Calculated properties

When ordered NiZr$_{0.625}$Ti$_{0.375}$ (space group I4/mmm) is calculated with SevenNet-l3i5 (machine-learned potential), the isotropic shear modulus μ (Hill approximation) is 19.11 GPa, the VRH-averaged elastic modulus E is 54.68 GPa, the single-crystal elastic constant C11 is 160.3 GPa, the single-crystal elastic constant C12 is 128.1 GPa, the single-crystal elastic constant C13 is 114.4 GPa and the single-crystal elastic constant C33 is 157.3 GPa.
When W$_{7}$Cr$_{6}$ (space group R-3m) is calculated with MACE-MPA-0 (machine-learned potential), the isotropic shear modulus μ (Hill approximation) is 97.73 GPa, the VRH-averaged elastic modulus E is 261.2 GPa, the single-crystal elastic constant C11 is 387.7 GPa, the single-crystal elastic constant C12 is 198.9 GPa, the single-crystal elastic constant C13 is 200.9 GPa and the single-crystal elastic constant C33 is 417.3 GPa.